At the RPBE level, the (100) face of VTiSi2 in Immm (3.4 Å slab) shows an average DOS within approximately ±0.2 eV of the Fermi level of 0.954 states/eV per atom.